We ran r2SCAN on ilmenite-type sodium niobate and found that its lattice thermal conductivity in r2SCAN with dispersion forces at 300 K in the best direction is 6.08 W/(m K).
We ran r2SCAN+D4 on alpha-germanium selenide and found that its lattice thermal conductivity in r2SCAN with dispersion forces at 300 K in the best direction is 9.4 W/(m K).
We ran r2SCAN+D4 on BiTeBr (bismuth tellurobromide) in P3m1, #156 and found that its lattice thermal conductivity in r2SCAN with dispersion forces at 300 K in the best direction is 3.1 W/(m K).
When Mg2Al2S5 in P-3m1, #164 is calculated with r2SCAN+rVV10, the lattice thermal conductivity in r2SCAN with dispersion forces at 300 K in the best direction is 15.4 W/(m K).
We ran r2SCAN+rVV10 on SiTe in P-3m1 (temperature: 300) (remark: without scattering by electrons; metallic, and in good metals electrons carry most of the heat; the lattice part leaves out scattering by electrons, so may be too high) and found that its lattice thermal conductivity in r2SCAN with dispersion forces at 300 K in the best direction is 5.5 W/(m K), its mean lattice thermal conductivity with one isotope of each element at 300 K by the Boltzmann equation in r2SCAN is 3.91 W/(m K), its lattice thermal conductivity along a at 300 K by the Boltzmann equation in r2SCAN is 5.46 W/(m K), its lattice thermal conductivity along b at 300 K by the Boltzmann equation in r2SCAN is 5.46 W/(m K) and its lattice thermal conductivity along c at 300 K by the Boltzmann equation in r2SCAN is 0.73 W/(m K).
When HfSeS in P3m1, #156 is calculated with r2SCAN+D4, the lattice thermal conductivity in r2SCAN with dispersion forces at 300 K in the best direction is 14.4 W/(m K).